Calculated properties

Ge3Sn3C2 (R3m, No. 160)
functional: HSE06 hybrid DFT
D(E) averaged from about 0.2 eV below to about 0.2 eV above E_F: 0.152 states/eV per atom

AgAuPtTi (I-4m2, No. 119)
functional: GGA-PBEsol
D(E) averaged from about 0.2 eV below to about 0.2 eV above E_F: 0.990 states/eV per atom
mean Fermi velocity ⟨v_F⟩: 1.603 10⁵ m/s
G_H: 54.89 GPa
polycrystalline Young's modulus (Hill): 150.2 GPa
elastic tensor component C11: 220.5 GPa
elastic tensor component C12: 170.5 GPa

YNi2Zn4 (I4/mmm)
functional: r2SCAN+rVV10
D(E) averaged from about 0.2 eV below to about 0.2 eV above E_F: 0.459 states/eV per atom

Co2RuNb (P4/mmm, No. 123)
functional: r2SCAN+rVV10
D(E) averaged from about 0.2 eV below to about 0.2 eV above E_F: 0.929 states/eV per atom
mean Fermi velocity ⟨v_F⟩: 3.483 10⁵ m/s

Re3Ta (P2/m, No. 10)
functional: r2SCAN meta-GGA
D(E) averaged from about 0.2 eV below to about 0.2 eV above E_F: 0.803 states/eV per atom
mean Fermi velocity ⟨v_F⟩: 5.598 10⁵ m/s
ħω_p (directional average): 7.757 eV
bulk resistivity × MFP, directional mean: 5.699 10⁻¹⁶ Ω m²

ZrVW2N2 (Amm2), on the lattice of ZrTiW2N2
functional: GGA-PBEsol
D(E) averaged from about 0.2 eV below to about 0.2 eV above E_F: 0.646 states/eV per atom
ħω_p (directional average): 3.574 eV
bulk resistivity × MFP, directional mean: 12.81 10⁻¹⁶ Ω m²

NiPdAg3 (P2/m, No. 10), under 8 GPa pressure
functional: GGA-PBEsol
D(E) averaged from about 0.2 eV below to about 0.2 eV above E_F: 0.543 states/eV per atom

gamma-CuTi-type AgTi, +2.4% strain along [110], no Poisson relaxation
functional: GGA-PBEsol
D(E) averaged from about 0.2 eV below to about 0.2 eV above E_F: 0.436 states/eV per atom
mean Fermi velocity ⟨v_F⟩: 4.014 10⁵ m/s
strain-induced change in total energy: 4.648 meV atom⁻¹
σ (uniaxial, tension positive): 3.616 GPa

InAg2 (C2/m, No. 12), constrained to the Mg2In lattice
functional: DFT-LDA
D(E) averaged from about 0.2 eV below to about 0.2 eV above E_F: 0.335 states/eV per atom

ScGd3O (Pm-3m, No. 221), under 3 GPa pressure
functional: HISS
remark: not the ground state
D(E) averaged from about 0.2 eV below to about 0.2 eV above E_F: 0.390 states/eV per atom
spin polarisation of the electronic states near the Fermi level: 29.10 %
maximum spin magnetic moment on a single atom: 7.253 μ_B

HfSi2 (P6_222, No. 180)
functional: GGA-PBEsol
D(E) averaged from about 0.2 eV below to about 0.2 eV above E_F: 0.339 states/eV per atom

Rh2LaSiAs (I4mm, No. 107)
functional: AM05
D(E) averaged from about 0.2 eV below to about 0.2 eV above E_F: 0.557 states/eV per atom

AlAgZr (P-6m2, No. 187)
functional: LDA+SOC
D(E) averaged from about 0.2 eV below to about 0.2 eV above E_F: 0.714 states/eV per atom
mean Fermi velocity ⟨v_F⟩: 3.522 10⁵ m/s

PtWV6 (I4/mmm, No. 139)
functional: GGA-PBEsol
D(E) averaged from about 0.2 eV below to about 0.2 eV above E_F: 0.699 states/eV per atom
G_H: 97.53 GPa
polycrystalline Young's modulus (Hill): 257.1 GPa
elastic tensor component C11: 356.8 GPa
elastic tensor component C12: 187.0 GPa
elastic tensor component C13: 162.2 GPa

RhCu3 (Pmmm), on the lattice of AuCu3
functional: SCAN
remark: doubtful: the cells may be in different spin or electronic states, so their differences needn't come from the stated change
D(E) averaged from about 0.2 eV below to about 0.2 eV above E_F: 0.688 states/eV per atom
mean Fermi velocity ⟨v_F⟩: 3.883 10⁵ m/s

BAl3Sb4 (R3m, No. 160)
functional: DFT-LDA
D(E) averaged from about 0.2 eV below to about 0.2 eV above E_F: 0.031 states/eV per atom

SbGa2NAs2 (Imm2, No. 44)
functional: rMS-RPBEl
D(E) averaged from about 0.2 eV below to about 0.2 eV above E_F: 0.309 states/eV per atom

KGeO3 (P4mm, No. 99)
functional: GGA-PBEsol
D(E) averaged from about 0.2 eV below to about 0.2 eV above E_F: 1.010 states/eV per atom
ħω_p (directional average): 2.591 eV
Drude plasma frequency for light polarized in the basal plane: 3.160 eV
Drude plasma energy ħω_p along the c axis: 0.410 eV
bulk resistivity × MFP, directional mean: 20.57 10⁻¹⁶ Ω m²
ρλ perpendicular to the c-axis: 14.53 10⁻¹⁶ Ω m²

Zr2NbC (Cmcm, No. 63), +1% (010) biaxial strain
functional: mBEEF
D(E) averaged from about 0.2 eV below to about 0.2 eV above E_F: 0.827 states/eV per atom

Rh2BaSb2 (I4/mmm, No. 139)
functional: GGA-PBEsol
D(E) averaged from about 0.2 eV below to about 0.2 eV above E_F: 0.722 states/eV per atom

Ga2PdCuSr (I-4m2, No. 119)
functional: HSE06 hybrid DFT
D(E) averaged from about 0.2 eV below to about 0.2 eV above E_F: 0.380 states/eV per atom

AlInTi4C2 (P-6m2, No. 187)
functional: r2SCAN meta-GGA
D(E) averaged from about 0.2 eV below to about 0.2 eV above E_F: 0.302 states/eV per atom

WInO4 (Cmmm), +3% biaxial strain in the (001) plane, other dimensions held
functional: MS-PBEl
D(E) averaged from about 0.2 eV below to about 0.2 eV above E_F: 0.203 states/eV per atom
strain-induced change in total energy: 25.51 meV atom⁻¹
mean in-plane normal stress in the tension-positive convention: 10.77 GPa

Sn2AgNi2Pd (Cmmm, No. 65), +2.4% (100) biaxial strain
functional: HSE12s
D(E) averaged from about 0.2 eV below to about 0.2 eV above E_F: 0.408 states/eV per atom
strain-induced change in total energy: 5.078 meV atom⁻¹
mean in-plane normal stress in the tension-positive convention: 1.343 GPa